Computed values

N segregated to the (21-31) twin boundary of hcp Ru, solute in its most stable interstitial site, area per solute 0.93 nm²
functional: r2SCAN
remark: this method missed its lab check
segregation energy from interstitial solution in bulk ruthenium (negative when the solute is bound): -1.70 eV